{"formula": "La-doped wurtzite GaN with La on 33.3% of cation sites", "case": "(0001)-oriented film at -2% biaxial strain, single Ga32La16N48 special quasirandom structure", "xc": "HSE06 on r2SCAN+rVV10 geometries", "remark": "this method missed its lab check", "computed bandgap energy (counting any defect levels) [eV]": 2.35}
{"formula": "Zn-substituted wurtzite AlN, 12.5% on cation sites, with 4.17% of N sites vacant to compensate", "case": "fully relaxed, single Al42Zn6N46 SQS", "xc": "HSE06", "remark": "this method missed its lab check", "computed bandgap energy (counting any defect levels) [eV]": 2.26}
{"formula": "wurtzite AlN with Cr on 25% of the cation sites", "case": "stress-free, one quasi-random Al36Cr12N48 cell, lowest unconstrained path found for polarization reversal in 48 formula units", "xc": "r2SCAN+rVV10", "remark": "a structure has almost no gap, so the k-mesh may be too coarse; an electronic state is unsure", "computed bandgap energy (at the transition state) [eV]": 0.04}
{"formula": "zinc blende AlN co-doped with 12.5% Mg and 12.5% Si on the cation sites", "case": "fully relaxed, single Al36Mg6Si6N48 SQS", "xc": "LDA", "remark": "the same calculation in HSE06 missed its lab check", "computed bandgap energy (counting any defect levels) [eV]": 2.40}
{"formula": "nanosheet of WSe2 with 5 layers arranged as AbA BcB AbA CaC AcA", "case": "site order: bottom to top, uppercase = anion", "xc": "rev-vdW-DF2", "remark": "not checked against measurements", "computed bandgap energy [eV]": 1.02}
{"formula": "PbTiO3 (perovskite)", "case": "P4mm film in (001) orientation, strained -3% along both in-plane directions", "xc": "HSE06 on r2SCAN+rVV10 geometries", "remark": "not checked against measurements; functionals give different forms of the perovskite cell", "computed bandgap energy [eV]": 2.98}
{"formula": "TiO2 (rutile phase, 8-f.u. supercell, 1 Ti replaced with Ge)", "case": "(110) epitaxy on SnO2, misfit fully accommodated elastically, film symmetry P1", "xc": "DD-PBE0 on r2SCAN+rVV10 geometries", "remark": "not checked against measurements; for one orientation of the dopants", "computed bandgap energy [eV]": 3.26}
{"formula": "beryllium- and zirconium-codoped wurtzite GaN, with 16.7% and 16.7% of cation sites occupied, respectively", "case": "fully relaxed, single Ga32Be8Zr8N48 SQS", "xc": "HSE06", "remark": "this method missed its lab check", "computed bandgap energy (counting any defect levels) [eV]": 3.30}
{"formula": "rock salt Al0.75Sc0.25N with La on 2.08% of the cation sites", "case": "stress-free, one quasi-random Al35Sc12LaN48 cell", "xc": "r2SCAN", "remark": "the same calculation in HSE06 missed its lab check", "computed bandgap energy (counting any defect levels) [eV]": 1.73}
{"formula": "wurtzite AlN with Zn on 8.33% of the cation sites and Hf on 8.33% of the cation sites", "case": "stress-free, one quasi-random Al40Zn4Hf4N48 cell", "xc": "HSE06", "remark": "this method missed its lab check", "computed bandgap energy (counting any defect levels) [eV]": 3.77}
{"formula": "perovskite SrTiO3", "case": "(111) film clamped to the lattice of SrNbO3, space group Cc", "xc": "DD-PBE0 on r2SCAN+rVV10 geometries", "remark": "not checked against measurements", "computed bandgap energy [eV]": 3.76}
{"formula": "HfO2 with the monoclinic P21/c structure, Be acceptors on 3.12% of the cation sublattice, O-site vacancies (1.56%) providing charge compensation", "case": "epitaxially strained to the (001) plane of the polar phase at -2% biaxial strain, in its own lowest-energy orientation, single Hf31BeO63 SQS", "xc": "HSE06 on r2SCAN+rVV10 geometries", "remark": "not checked against measurements", "computed bandgap energy (counting any defect levels) [eV]": 5.40}
{"formula": "calcium-doped tetragonal Hf0.5Zr0.5O2 (space group P42/nmc) with Ca on 3.12% of its cation sites and compensating vacancies on 1.56% of its O sites", "case": "epitaxially strained to the (111) plane of the polar phase at -2% biaxial strain, in its own lowest-energy orientation, single Zr16Hf15CaO63 SQS", "xc": "PBEsol", "remark": "not checked against measurements; the tetragonal cell is distorted, and is tetragonal only on average", "computed bandgap energy (counting any defect levels) [eV]": 3.86}
{"formula": "HfO2 with the monoclinic P21/c structure, La acceptors on 18.8% of the cation sublattice, O-site vacancies (4.69%) providing charge compensation", "case": "fully relaxed, single Hf26La6O61 SQS", "xc": "HSE06", "remark": "not checked against measurements", "computed bandgap energy (counting any defect levels) [eV]": 5.46}
{"formula": "polar orthorhombic (Pca21) HfO2 with Ce on 6.25% of the cation sites", "case": "(001) film at -1% biaxial strain, one quasi-random Hf30Ce2O64 cell, uniform polarization reversal with oxygen crossing the cation planes, through Pbcm", "xc": "HSE06 on r2SCAN+rVV10 geometries", "computed bandgap energy (at the transition state) [eV]": 3.94}
{"formula": "antipolar orthorhombic (Pbca) ZrO2 with Co on 9.38% of the cation sites and compensating vacancies on 4.69% of the O sites", "case": "stress-free, one quasi-random Zr29Co3O61 cell", "xc": "HSE06 on r2SCAN+rVV10 geometries", "remark": "not checked against measurements", "computed bandgap energy (counting any defect levels) [eV]": 4.05}
{"formula": "Gd-doped wurtzite GaN with Gd on 8.33% of cation sites", "case": "(0001) layer, -3% biaxial strain, one quasi-random Ga44Gd4N48 structure, lowest polarization-inversion path found with no constraint on the path, 48 formula units", "xc": "HSE06 on r2SCAN+rVV10 geometries", "remark": "4f levels left out", "computed bandgap energy (at the transition state) [eV]": 3.21}
{"formula": "anatase-type TiO2", "case": "I41/amd film in (101) orientation, strained 0% along both in-plane directions", "xc": "r2SCAN+rVV10", "remark": "not checked against measurements", "computed bandgap energy [eV]": 2.55}
{"formula": "tetragonal WOCl4", "sg": "No. 79", "xc": "r2SCAN+rVV10//rev-vdW-DF2", "remark": "has imaginary modes; on a k-mesh that can miss the band edges", "computed bandgap energy [eV]": 2.09}
{"formula": "oxygen-deficient tetragonal HfO2 (P42/nmc), 1.56% of O sites vacant with no charge compensation", "case": "lattice-matched to the (111) plane of the polar phase at 0% biaxial strain, in its own lowest-energy orientation, Hf32O63 supercell", "xc": "PBEsol", "remark": "not checked against measurements", "computed bandgap energy (counting any defect levels) [eV]": 1.61}
{"formula": "calcium- and tantalum-codoped wurtzite GaN, with 25% and 12.5% of cation sites occupied, respectively", "case": "0 GPa, one Ga30Ca12Ta6N48 quasirandom supercell, lowest of the unconstrained ferroelectric switching paths found, 48 formula units", "xc": "HSE06 on r2SCAN+rVV10 geometries", "computed bandgap energy (at the transition state) [eV]": 2.28}
{"formula": "6-layer stack of H-MoTe2 in AbA BcB AbA BcB AbA BcB stacking", "case": "site order: bottom to top, uppercase = anion", "xc": "r2SCAN+rVV10", "remark": "not checked against measurements", "computed bandgap energy [eV]": 0.98}
{"formula": "an SnS-type monolayer of SnTe", "case": "at -4% biaxial strain, relaxed from a polar start", "xc": "PBEsol", "remark": "not checked against measurements; it has no polar well", "computed bandgap energy [eV]": 0.30}
{"formula": "Lu-doped wurtzite AlN with Lu on 33.3% of cation sites", "case": "(0001) layer, -3% biaxial strain, one quasi-random Al32Lu16N48 structure, lowest polarization-inversion path found with no constraint on the path, 48 formula units", "xc": "HSE06 on r2SCAN+rVV10 geometries", "computed bandgap energy (at the transition state) [eV]": 3.91}
{"formula": "brookite-type TiO2 with 1 Ba on the Ti sublattice and 1 vacancy on the O sublattice per 8 formula units", "case": "most favorable arrangement found, P1 symmetry, no external stress", "xc": "HSE06 on r2SCAN+rVV10 geometries", "remark": "not checked against measurements; the brookite cell is probably only metastable; the brookite cell is partly reconstructed; the brookite cell's phonons weren't tested", "computed bandgap energy [eV]": 4.16}
{"formula": "magnesium- and vanadium-codoped wurtzite AlN, with 16.7% and 8.33% of cation sites occupied, respectively", "case": "fully relaxed, single Al36Mg8V4N48 SQS", "xc": "HSE06", "remark": "this method missed its lab check", "computed bandgap energy (counting any defect levels) [eV]": 2.14}
{"formula": "perovskite (CaTiO3)_8 containing 1 substitutional Ge at Ti positions", "case": "fully relaxed, space group P-1", "xc": "r2SCAN+rVV10", "remark": "not checked against measurements", "computed bandgap energy [eV]": 2.88}
{"formula": "(Ca, Zr) co-doped layered hexagonal AlN with 4.17% Ca and 4.17% Zr on the cation sites, layers held flat", "case": "fully relaxed, single Al44Ca2Zr2N48 SQS", "xc": "r2SCAN", "remark": "the same calculation in HSE06 missed its lab check", "computed bandgap energy (counting any defect levels) [eV]": 2.89}
{"formula": "wurtzite AlN with Mg on 12.5% of the cation sites and Mo on 4.17% of the cation sites", "case": "stress-free, one quasi-random Al40Mg6Mo2N48 cell", "xc": "r2SCAN", "remark": "the same calculation in HSE06 missed its lab check", "computed bandgap energy (counting any defect levels) [eV]": 1.09}
{"formula": "charge-compensated Gd/Ti co-doped polar orthorhombic Hf0.5Zr0.5O2 (Pca2_1) with Gd on 6.25% and Ti on 3.12% of cation sites and vacancies on 1.56% of O sites", "case": "fully relaxed, single Zr15Hf14Gd2TiO63 SQS", "xc": "r2SCAN+rVV10", "remark": "not checked against measurements; 4f levels left out", "computed bandgap energy (counting any defect levels) [eV]": 3.11}
{"formula": "(100) 180° domain wall in orthorhombic Pca21 ZrO2", "case": "model with retained tetragonal pattern and half-cell polar-layer offset, -1% biaxial strain perpendicular to the polarization axis", "xc": "HSE06 on r2SCAN+rVV10 geometries", "remark": "not checked against measurements", "computed bandgap energy (of a single domain, on the supercell's k-mesh) [eV]": 5.52, "computed bandgap energy (with the walls, on the supercell's k-mesh) [eV]": 5.58, "E_VBM − E_VBM(single domain) [eV]": 0.02, "conduction band edge relative to a single domain's [eV]": 0.08}
{"formula": "orthorhombic Ti7Br16", "sg": "No. 58", "xc": "optB88-vdW//rev-vdW-DF2", "remark": "has imaginary modes; open d shells are described poorly without a U; on a k-mesh that can miss the band edges", "computed bandgap energy [eV]": 0.00}